Computed values

Ti on Ga's site next to Zn on Ga's site in β-Ga2O3 (C2/m) (charge +1, spin 1/2, on the Ga site with 4 O at a mean 1.84 Å and the Ga site with 6 O at a mean 2.00 Å, about C1 symmetry, nucleus: Ti with 6 O at 1.81 to 2.14 Å, part of the defect, 4.65 Å from the atom with the most spin) was studied in PBEsol on HSE06 geometries, where its net spin on the atom (in its Voronoi cell) equals 0.000 electrons. Within CCSD(T)//ωB97X-D3(BJ), the gas-phase dissociative ionization e⁻ + Si(NMe2)2(OMe) → Si(NMe2)2⁺ + OCH3 + 2 e⁻ (remark: not checked against measurements) is found to have a thermochemical threshold energy at 0 K of 10.45 eV. Within DFT-r2SCAN, WC (tungsten monocarbide) (P-6m2, No. 187) (WC-type, [0001] tension under a constant hydrostatic pressure of 4 GPa, other stress components relaxed, stress and strain relative to the hydrostatic state) is found to have a strain enthalpy (at 1% tensile strain) of 3.1 meV/atom, a strain enthalpy (at 2.5% tensile strain) of 18.5 meV/atom, a strain enthalpy (at 5% tensile strain) of 70.6 meV/atom, a strain enthalpy (at 7.5% tensile strain) of 151.0 meV/atom, a strain enthalpy (at 10% tensile strain) of 255.4 meV/atom and a strain enthalpy (at 12.5% tensile strain) of 379.8 meV/atom. The band of the Si-C stretch of CH3 bonded to Si (one mode per cell) at the reacting site after the step SiH3CH3(g) → SiH3* + CH3* (at the two atoms of one dimer (bare Si and bare Si)) on otherwise H-terminated Si(001)-2×1 (A_cell = 2.4 nm²) was studied in r2SCAN+rVV10 (remark: the product may have lower forms), where its mean length of the stretching bonds equals 1.897 Å and its Cartesian force constant between the bond's two atoms (along the bond) equals 12.6 eV/Å². Within DFT-HSE06, O-vacancy defect near the interface between SiO2 and Ge(001) (interface 2, depth 5.3 Å into a-SiO2, 2 silicon neighbors) (remark: one site in one model; one charge is only metastable; this method missed its lab check; includes rebonding) is found to have a mass-weighted displacement ΔQ between the charge states (+2/0) of 10.9 amu^½ Å. Si-O bond breaking by F⁻(aq) in SiO2 modeled as a SiF3-OSiH3 cluster (associative attack at 1 molar etchant, with 2 more water molecules included explicitly) was studied in ωB97M-V/C-PCM//B3LYP-D4 (remark: this method missed its lab check), where its Gibbs energy of the first intermediate relative to the separated reactants (adduct, 25 °C) equals -48.4 kJ/mol, its Gibbs energy of the second transition state relative to the separated reactants (Si-O forms, 25 °C) equals -31.9 kJ/mol, its Gibbs energy of the second intermediate relative to the separated reactants (adduct, 25 °C) equals -38.4 kJ/mol, its Gibbs energy of the third transition state relative to the separated reactants (2 H transfers, 25 °C) equals 0.2 kJ/mol, its Gibbs energy of the third intermediate relative to the separated reactants (adduct, 25 °C) equals -20.1 kJ/mol and its Gibbs energy of the fourth transition state relative to the separated reactants (Si-O breaks, 25 °C) equals -20.0 kJ/mol. Within CCSD(T)//ωB97X-D3(BJ), the gas-phase ion-pair formation e⁻ + SiF(NMe2)2 → Si(NMe2)2⁺ + F⁻ + e⁻ (remark: not checked against measurements) is found to have a thermochemical threshold energy at 0 K of 8.82 eV. ZrO2 in the tetragonal P42/nmc phase with 12.5% lanthanum and 6.25% molybdenum substitution on the cation sublattice (0 GPa, Zr26La4Mo2O64 quasirandom supercell, single configuration) was studied in r2SCAN+rVV10 (remark: the tetragonal cell is distorted, and is tetragonal only on average), where its effective coordination number of La equals 7.7, its mean bond length of La equals 2.422 Å, its effective coordination number of Zr equals 6.5, its mean bond length of Zr equals 2.152 Å, its effective coordination number of Mo equals 4.4 and its mean bond length of Mo equals 1.826 Å. Within LAK on r2SCAN geometries, heavily doped GaAs (F-43m) with 1.56% substitution of As by P ([P] = 3.4×10²⁰ cm⁻³) (neutral dopants on a regular lattice, r2SCAN cell of the dopant-free crystal, SOC off) (remark: not checked against measurements) is found to have a number of free carriers per dopant in the host's bands of 0.00. CoCp2 adsorbed on chlorinated monoclinic HfO2(-111), with 2.3 terminal Cl and 6.9 bridging Cl per nm² (adsorbed as the whole molecule, 0.76 per square nanometre) was studied in r2SCAN+rVV10 (remark: the gap nearly closes, so it's sensitive to the cell and method), where its deformation energy of the surface equals 0.08 eV, its deformation energy of the adsorbate equals 0.05 eV, its interaction energy of the deformed adsorbate and surface equals -0.83 eV and its nonlocal dispersion term of the adsorption energy equals -0.39 eV. Within binary-encounter-Bethe (BEB) theory on G0W0 levels//ωB97X-D3(BJ), gaseous AlH (name: aluminium monohydride) (remark: not checked against measurements) is found to have an electron energy at the peak of the ionization cross section of 42 eV. Within r2SCAN ΔSCF, N on O's site next to N on O's site in ZrSiO4 (I41/amd) (charge 0, atom: N with 1 N at 1.52 Å, 1 Si at 1.74 Å and 2 Zr at 2.24 to 2.27 Å, part of the defect) (remark: such values missed their lab check) is found to have a core-level N 1s binding-energy shift (relative to N on O's site at charge -1) of 2.79 eV, an initial-state part of the N 1s shift (relative to N on O's site at charge -1) of 2.65 eV and a final-state (screening) part of the N 1s shift (relative to N on O's site at charge -1) of 0.14 eV. Within PBEsol (partly with r2SCAN force constants) + T-matrix and Boltzmann transport, magnesium at the tin position (Mg_Sn) in rutile stannic oxide (P42/mnm, No. 136) (1×10²⁰ defects per cm³ in the -1 charge state, 1 unpaired spin each, without phonon-carrier scattering, isotropic average) (remark: the same calculation in r2SCAN missed its lab check on dopants that give free carriers; the defect's scattering is probably a little low; leaves out scattering by the defect's spin or reorientation; the change in the bonds probably reaches beyond the atoms calculated; sensitive to a small gap between the defect's levels) is found to have a lattice thermal conductivity at 200 K of 38.5 W/(m K), a lattice thermal conductivity at 400 K of 20.6 W/(m K) and a lattice thermal conductivity at 600 K of 14.1 W/(m K). an Al vacancy near the interface of SiO2 on the polar faces of Al0.25Ga0.75N (5.9 Å into the Al0.25Ga0.75N from interface 1, the metal face, (0001), of Al0.25Ga0.75N against SiO2, at a site bonded to 4 N, Fermi level at the VBM of Al0.25Ga0.75N, against fcc Al) was studied in HISS (remark: one site in one model; a broken-symmetry spin state; a hybrid's energy for a metal is a doubtful reference; not checked against measurements), where its formation energy (charge +1) equals 8.50 eV and its formation energy (charge 0) equals 9.42 eV. the reaction 3 Zr(CH3O)(MeCp)2(CH3)(g) + 2 SiCl4(g) → ZrSi2(s) + 2 ZrCl4(g) + 6 cyclo[C(CH2)CHCHCHCH](g) + 3/2 C2H2(g) + 3 CO(g) + 21/2 H2(g) was studied in r2SCAN+rVV10//rev-vdW-DF2 (remark: this method missed its lab check, putting depositions too far uphill), where its electronic reaction energy equals 24.11 eV, its reaction free energy with each gas at 1 bar (200 °C) equals 9.30 eV, its reaction free energy with each gas at 1 bar (300 °C) equals 6.79 eV and its reaction free energy with each gas at 1 bar (400 °C) equals 4.26 eV. A C atom (bonded to 3 H and Si; one of 3 alike) of intact adsorbed SiMe3(NMe2) on bare anatase TiO2(101) (coverage 0.86 per nm²) was studied in r2SCAN+rVV10, where its bond length C-H equals 1.09 Å, its bond length C-Si equals 1.88 Å and its height above the adsorbate-free surface's top heavy atom equals 4.5 Å. The reaction Al-O + H2O → Al-OH + H-O of one molecule with one Al-O bond in LaAlO3 (amorphous) (bare glass, at a typical 1.78 Å Al–O bond, attacked Al bonded to 4 O, leaving O to 2 Al and 1 La at 114° and 122° to the bond) was studied in r2SCAN+rVV10 (remark: a learned potential made the glass), where its Bader charge of the attacked Al equals 2.48 e and its Bader charge of the leaving O equals -1.63 e. Within PBEsol on HSE06 geometries, Si on As's site next to a vacancy of As in zinc-blende GaAs (F-43m) (charge -1, spin 1/2, about C1 symmetry, nucleus: As with 4 Ga at 2.45 to 2.49 Å, 2.49 Å from the atom with the most spin) (remark: this charge is never the stable one) is found to have a quadrupole coupling eQVzz/h of ⁷⁵As of 25.9 MHz and a net spin on the atom (in its Voronoi cell) of 0.055 electrons. Within DFT-r2SCAN, interstitial helium (He_i) in HfN (hafnium mononitride) (Fm-3m, No. 225) (most favorable site, He coordination: 4 N + 4 Hf, reference state: He(g)) (remark: not checked against measurements) is found to have a solution energy (without zero-point energy) of 4.35 eV and a solution energy (with zero-point energy) of 4.49 eV. the first intermediate in the aqueous cleavage of the Si-H bond of SiF3-H by NH2O⁻ (3 further explicit waters, etchant at 1 mol/L, associative path; at this point: adduct) was studied in ωB97M-V/SMD//B3LYP-D4, where its Si-H Wiberg bond order (bond to the leaving group) equals 0.82, its intrinsic atomic orbital charge on the central Si equals 1.75 e, its intrinsic atomic orbital charge on the leaving H equals -0.25 e and its Si-O Wiberg bond order (new bond) equals 0.68. Within DFT-r2SCAN, substitutional Rh on the Ta site in amorphous Ta50N32O18 (mean value over the sites sampled) (remark: not checked against measurements; a learned potential made the glass; only 2 sites gave a value; sites were chosen for an easy hop of the host's atom) is found to have a binding energy to a neighbouring Ta vacancy (positive if they attract) of -0.73 eV. Within HSE06-D3(BJ)//r2SCAN+rVV10, the etch step (*Ge)GeH3 + *Ge-H → *Ge + *Ge + GeH4(g) (GeH4 leaving, with a neighbour's H; once the site has reacted with 2 H2) on (100) germanium with a 2×1 dimer reconstruction and every dimer atom singly H-terminated (1.28 nm² slab model) (remark: r2SCAN+rVV10 missed its lab check on barriers) is found to have an activation barrier of 1.55 eV and an overall barrier (largest rise from any state to a later one, desorption included) of 1.59 eV. Within r2SCAN ΔSCF, an O atom (neighbours Ga at 1.85 Å (which has 5 O), Ga at 1.85 Å (5 O), In at 2.07 Å (5 O); 3.45 Å from the defect) at interstitial H (charge -1; as H on metal; nearest metals In at 1.8 Å, Ga at 2.2 Å, Ga at 2.5 Å, Ga at 2.7 Å and In at 2.8 Å) in amorphous In-Ga-Zn-O (In:Ga:Zn = 1:4:1) (remark: not checked against measurements; a learned potential made the glass; usually not the lowest form at this charge; includes a lasting rearrangement of the glass; without the cell's charged background, about 0.2 eV higher per unit of positive charge) is found to have a core-level O 1s binding-energy shift (relative to its element's mean in the defect-free film) of -0.15 eV. Within HSE06 on r2SCAN geometries, an In atom (with a share of the trapped electrons; neighbours O at 2.12, 2.19, 2.25 and 2.57 Å; nearest metal In at 2.81 Å; 5.16 Å from the defect) at interstitial H (charge -1; as a hydroxyl; nearest metals Ga at 2.4 Å, In at 2.6 Å, Ga at 2.8 Å, In at 3.0 Å and In at 3.1 Å) in amorphous In-Ga oxide (In:Ga = 2:1) (remark: such values missed their lab check, which had only other elements; a learned potential made the glass; metals trap two of the electrons, and in HSE06 such forms are almost never as stable as charge +1) is found to have a quadrupole coupling C_Q of ¹¹⁵In of -438 MHz and a field-gradient asymmetry η of 0.25. acetic acid adsorbed on hydroxylated tetragonal SrTiO3(001), SrO-ended, with 3.3 OH that bridge two Sr and 3.3 lattice OH per nm² (coverage 0.83 per nm², reacted: split into C2H3O2 (on Sr) and H (on O), 1 O-H bond opened) was studied in rev-vdW-DF2//r2SCAN+rVV10 (remark: not checked against measurements; the real surface's reconstruction is left out; the surface is metastable, as it has a lower form; other products may be lower), where its reactive adsorption energy from the gas (negative if exothermic) equals -1.89 eV. Within DFT-HSE06, the carbon-magnesium pair (C_N–Mg_Si) in beta-trisilicon tetranitride (P63/m, No. 176) (charge 0, spin 1/2, on the N site with 3 Si at a mean 1.73 Å, about C1 symmetry, nucleus: N with 3 Si at 1.73 to 1.74 Å, 2.75 Å from the atom with the most spin) is found to have a net p spin on the atom (in its PAW sphere) of 0.036 electrons. CH3CH2OH(ads) → CH3CHOH(ads) + H(ads) on Me-amd-precovered (2.5 nm⁻²) Rh(111) (1.57 nm² cell, Me-amd: N,N'-dimethylacetamidinate) was studied in rev-vdW-DF2 (remark: this method missed its lab check on clean surfaces' barriers; it binds differently on the clean surface; the clean surface's cell may differ in width), where its energy of the transition state less that on the clean surface, both relative to the gas equals 0.05 eV. Within DFT-r2SCAN, an O atom (neighbours Ga at 1.86 Å (which has 4 O), Zn at 1.96 Å (2 O), Zn at 1.98 Å (5 O); 3.47 Å from the defect) at an O vacancy holding one H (charge -1; as H on metal; the missing O was bonded to 2 Ga and 1 Zn; nearest metals Ga at 1.4 Å, Zn at 1.8 Å, Ga at 2.2 Å, Ga at 3.1 Å and Ga at 3.2 Å) in amorphous Ga-Zn-O with Ga:Zn = 2:1 (remark: such values missed their lab check; a learned potential made the glass; metals trap two of the electrons) is found to have a quadrupole coupling C_Q of ¹⁷O of 4.02 MHz and a field-gradient asymmetry η of 0.48. Within DFT-r2SCAN, the tin-carbon pair (Sn_C–C_i) in C (carbon) (Fd-3m, No. 227) (charge -2, Cs symmetry, local vibrational mode: the 4th highest of 6 found about its light atoms, mostly of atoms other than the defect's C) (remark: the defect has a further local mode, which wasn't calculated) is found to have an isotope shift of the harmonic wavenumber (¹³C in place of ¹²C at a C 1.32 Å from the defect's C) of -26.2 cm-1. A Ga atom (bonded to 4 O; 3.13 Å from the defect) at interstitial H (charge -1; as H on metal; nearest metals Zn at 1.6 Å, Zn at 1.7 Å, Ga at 3.0 Å, Ga at 3.1 Å and Zn at 3.6 Å) in amorphous In-Ga-Zn oxide (In:Ga:Zn = 1:1:4) was studied in LAK on r2SCAN geometries (remark: such values missed their lab check; a learned potential made the glass; usually not the lowest form at this charge), where its quadrupole coupling C_Q of ⁷¹Ga equals 15.7 MHz. Within RPBE//r2SCAN+rVV10, the rearranged, fluorinated (10-10) surface of wurtzite ZnO with fluorine on it, after adsorbing 6.0 molecules of HF per square nanometer (A = 1.34 nm² per surface cell) (remark: a rebuilt layer, which a real surface needn't reach) is found to have a shift of the vacuum level from the unmodified surface (against the potential deep in the slab) of -0.53 eV. heavily doped AlSb (F-43m) with 1.56% substitution of Al by Sn ([Sn] = 2.7×10²⁰ cm⁻³) (neutral dopant repeated periodically, cell clamped at the dopant-free r2SCAN+rVV10 lattice, SO coupling ignored) was studied in LAK on r2SCAN geometries (remark: not checked against measurements; one dopant per cell can't show mixed charge states), where its number of free carriers per dopant in the host's bands equals 0.00.